Simulation summary

r2SCAN+rVV10 gives non-crystalline Si$_{0.64}$Na$_{0.27}$P$_{0.09}$O$_{1.64}$ (remark: a learned potential made the glass) a harmonic heat capacity (100 K) of 0.323 J/(g K), a harmonic heat capacity (150 K) of 0.476 J/(g K), a harmonic heat capacity (200 K) of 0.599 J/(g K), a harmonic heat capacity (250 K) of 0.699 J/(g K), a harmonic heat capacity (300 K) of 0.783 J/(g K) and a harmonic heat capacity (400 K) of 0.909 J/(g K).
r2SCAN+rVV10 predicts that non-crystalline Zn$_{0.42}$Ga$_{0.29}$Ge$_{0.29}$O$_{1.43}$ (remark: a learned potential made the glass) has a harmonic heat capacity (100 K) of 0.220 J/(g K), a harmonic heat capacity (150 K) of 0.319 J/(g K), a harmonic heat capacity (200 K) of 0.395 J/(g K), a harmonic heat capacity (250 K) of 0.452 J/(g K), a harmonic heat capacity (300 K) of 0.496 J/(g K) and a harmonic heat capacity (400 K) of 0.553 J/(g K).
r2SCAN+rVV10 gives non-crystalline Hf$_{0.8}$Ta$_{0.15}$La$_{0.05}$O$_{2.05}$ (remark: a learned potential made the glass) a harmonic heat capacity (100 K) of 0.118 J/(g K), a harmonic heat capacity (150 K) of 0.173 J/(g K), a harmonic heat capacity (200 K) of 0.217 J/(g K), a harmonic heat capacity (250 K) of 0.250 J/(g K), a harmonic heat capacity (300 K) of 0.274 J/(g K) and a harmonic heat capacity (400 K) of 0.305 J/(g K).
r2SCAN+rVV10 predicts that non-crystalline aluminum barium silicon strontium oxynitride (Ba/(Al+Ba+Si+Sr) = 0.25, Si/(Al+Ba+Si+Sr) = 0.16, Sr/(Al+Ba+Si+Sr) = 0.05, N/(N+O) = 0.12) (remark: a learned potential made the glass) has a harmonic heat capacity (500 K) of 0.629 J/(g K) and a harmonic heat capacity (600 K) of 0.658 J/(g K).
r2SCAN+rVV10 gives non-crystalline As$_{0.45}$Se$_{0.38}$S$_{0.17}$ (remark: a learned potential made the glass) a harmonic heat capacity (500 K) of 0.352 J/(g K) and a harmonic heat capacity (600 K) of 0.354 J/(g K).
r2SCAN+rVV10 predicts that amorphous Si82N18 at 2.577 g/cm³ (remark: a learned potential made the glass) has a harmonic heat capacity (500 K) of 0.858 J/(g K) and a harmonic heat capacity (600 K) of 0.890 J/(g K).
r²SCAN gives a-Co$_{0.63}$Ti$_{0.14}$Ta$_{0.12}$B$_{0.11}$ (remark: a learned potential made the glass) a harmonic heat capacity (100 K) of 0.192 J/(g K), a harmonic heat capacity (150 K) of 0.260 J/(g K), a harmonic heat capacity (200 K) of 0.298 J/(g K), a harmonic heat capacity (250 K) of 0.320 J/(g K), a harmonic heat capacity (300 K) of 0.334 J/(g K) and a harmonic heat capacity (400 K) of 0.350 J/(g K).
r2SCAN+rVV10 gives non-crystalline C-B-Si (15 at.% B and 5 at.% Si, balance C, 2.995 g/cm3) (remark: a learned potential made the glass) a harmonic heat capacity (500 K) of 1.26 J/(g K) and a harmonic heat capacity (600 K) of 1.42 J/(g K).